DFT results

the gas-phase dissociative electron attachment e⁻ + ScEtCl2 → ScEtCl⁻ + Cl was studied in r²SCAN-D4//ωB97X-D3(BJ) (remark: not checked against measurements), where its thermochemical threshold energy at 0 K equals 4.51 eV. Within PBEsol on HSE06 geometries, a substitutional Co atom in c-Si (charge -2, spin 3/2, about Td symmetry, nucleus: Si with 1 Co at 2.31 Å and 3 Si at 2.34 to 2.35 Å, 2.31 Å from the atom with the most spin, mean of 4 alike) (remark: sensitive to the k-mesh) is found to have a net spin on the atom (in its Voronoi cell) of 0.117 electrons. An O atom (neighbours Zn at 1.98 Å (which has 4 O), In at 2.10 Å (6 O), In at 2.15 Å (6 O), In at 2.28 Å (6 O)) in amorphous In-Ga-Zn-O (In:Ga:Zn = 5:1:6) (quenched structure 3, no defects) was studied in HSE06 ΔSCF on r²SCAN geometries (remark: not checked against measurements; a learned potential made the glass), where its core-level O 1s binding-energy shift (relative to its element's mean in the defect-free film) equals -0.18 eV. Within ωB97M-V//ωB97X-D3(BJ), gaseous WF6(NHMe2) (name: (dimethylamine)hexafluorotungsten) is found to have a N 2p share of the orbital emptied by vertical ionization of 48 %, a H 1s share of the orbital emptied by vertical ionization of 16 %, a F 2p share of the orbital emptied by vertical ionization of 14 %, a C 2p share of the orbital emptied by vertical ionization of 10 %, a W 5d share of the orbital emptied by vertical ionization of 5 % and a root-mean-square radius of the orbital emptied by vertical ionization of 1.8 Å. Within HSE06 on r²SCAN geometries, an O atom (bonded to 2 In and 1 Zn; 3.26 Å from the defect) at interstitial H (charge -1; as a hydroxyl; nearest metals Ga at 2.4 Å, Zn at 2.6 Å, In at 2.8 Å, Ga at 3.1 Å and Zn at 3.3 Å) in amorphous form of InGaZnO4 (remark: such values missed their lab check; a learned potential made the glass; metals trap two of the electrons, and in HSE06 such forms are almost never as stable as charge +1; includes a lasting rearrangement of the glass) is found to have a quadrupole coupling C_Q of ¹⁷O of 5.70 MHz. nitrogen substituting for oxygen near the interface of amorphous Al2O3 on amorphous InGaZnO4 (d_int = 2.7 Å (in a-InGaZnO4, from interface #2)) was studied in HSE06 (remark: one site in one model; a metastable level; includes a wider rearrangement of the stack; this method missed its lab check), where its transition level above valence band of amorphous InGaZnO4 (0/-1) equals 1.29 eV. H in place of one Si atom 3.0 Å below the Si-terminated NiSi2(111) surface (H sits at the side of the vacancy, whose formation is included) was studied in rev-vdW-DF2 (remark: this method missed its lab check on pure metals), where its substitution energy (H taken from gaseous ½ H2, Si returned to solid Si) equals 1.01 eV and its segregation energy (from the like site 4.6 Å deep, negative if this site is favored) equals -0.04 eV. Within r²SCAN, an In atom (bonded to 5 O; 3.47 Å from the defect) at interstitial H (charge +1; as a hydroxyl; nearest metals In at 2.7 Å, Ga at 2.9 Å, In at 2.9 Å, Ga at 3.2 Å and Ga at 3.3 Å) in amorphous In-Ga-Zn-O (In:Ga:Zn = 1:2:1) (remark: such values missed their lab check, which had only other elements; a learned potential made the glass; includes a lasting rearrangement of the glass) is found to have a quadrupole coupling C_Q of ¹¹⁵In of 223 MHz and a field-gradient asymmetry η of 0.73.